Task: estimate the RPA@r2SCAN result for Nb2CoIrSi2 [P-4m2] (periodic 1/1 multilayer).
Answer: E_f -0.61 eV per atom

Task: estimate the PET-OMat-S (machine-learned potential) result for CdHgZn4Se2Te4 [C222] (periodic 1/1 multilayer).
Answer: atomic volume 26.6 Å3/atom